First-principles data

We ran DFT-PBEsol on the CdHgSSe (11-20) surface (P3m1) (8.5 Å film) and found that its ionization potential is 5.75 eV.
We ran PBEsol+D3(BJ) on substitutional As on the Sn site (8-fold site) in intermetallic Sr₅Sn₃ (Fmmm) (1 in 12) (remark: doubtful: it includes the strain energy of another functional's geometry) and found that its substitution energy is -0.55 eV.
When substitutional Cr on the Mo site (site 1 of 2) in intermetallic TaW₄Mo₃ (Pmmm) (1 in 12) is calculated with DFT-r2SCAN, the lattice constant a is 3.162 Å, the lattice constant b is 4.483 Å, the lattice constant c is 8.974 Å, the mean distance from the doped site to its 8 nearest neighbours is 2.699 Å and the change in volume per atom is -0.737 %.
When intermetallic CaAgAl₃ (I4mm) is calculated with v2-sregTM, the density of states within about 0.4 eV of the Fermi level is 0.358 states/eV per atom.
When an ultrathin sheet of InPbClI₂ (Cmcm) (3 layers) is calculated with DFT (LDA), the electron affinity is 3.65 eV.
We ran DFT-r2SCAN on a Be substitutional in Te (P3₁21) (3.7% Be) (remark: doubtful: the k-mesh, or the interpolation on it, may be too coarse) and found that its lattice constant a is 4.604 Å, its lattice constant c is 5.297 Å, its mean distance from the doped site to its 2 nearest neighbours is 2.489 Å and its change in volume per atom is -11.24 %.
We ran DFT-PBEsol on intermetallic YScCu (I4mm) and found that its energy of formation is -0.11 eV per atom.
When In₄Al₅Ga₃P₆As₆ (P1) is calculated with PET-OMAD-S+D3(BJ) (machine-learned potential), the shear modulus (Hill average) is 33.52 GPa, the Young's modulus (Hill average) is 87.23 GPa, the highest zone-centre vibration of the computed cell is 423.7 cm⁻¹, the energy of mixing from In2Ga4P3As3 and In2Al4P3As3 in the P1 structure is 2.872 meV/atom, the Poisson's ratio (Hill average) is 0.301 and the Vickers hardness (empirical estimate) is 5.062 GPa.